{"formula": "cubic diamond (C)", "case": "substitutional Mn atom, charge 0, spin 1/2, about D2d symmetry, nucleus: C with 3 C at 1.51 Å and 1 Mn at 1.76 Å, 1.76 Å from the atom with the most spin, mean of 4 alike", "xc": "DD-PBE0 on HSE06 geometries", "isotropic HFCC for ¹³C [MHz]": -21.4, "dipolar ¹³C hyperfine coupling constant T (A∥ = a_iso + 2T) [MHz]": -1.12, "atomic spin population (Voronoi partitioning) [electrons]": -0.025}